K2TlAsCl6 (space group R3), Sr substituting for K (site 1 of 2), 1 in 6 by PET-OMat-S (machine-learned potential) -> substitution energy -1.23 eV
Pt2CuS4 (space group P2/m), Zn substituting for Cu, 1 in 4 by PET-MAD-S 1.6 (machine-learned potential) -> substitution energy -0.81 eV